DFT results

adsorbate-free Cu (111) facet, surface Cu atom (bonded to 9 Cu, and to O of the adsorbate; 0.1 Å above the adsorbate-free surface's top heavy atom; one of 2 alike) beside intact adsorbed MoO2Cl2, coverage = 1.14/nm2; r²SCAN ΔSCF on r²SCAN+rVV10 geometries (remark: its lab check passed, but had no case like this; partly dissociated, with a bond stretched by over 18%; at best metastable, as a reacted form is lower); Cu 2p3/2 XPS peak position on a Fermi-referenced binding-energy scale calibrated with one measured line: 932.56 eV; Cu 2p3/2 chemical shift referenced to the substrate's own Cu 2p3/2 line: -0.24 eV; initial-state part of BE(Cu 2p3/2) − BE(substrate Cu 2p3/2): -0.32 eV; final-state contribution to the Cu 2p3/2 core-level shift relative to the substrate peak: 0.08 eV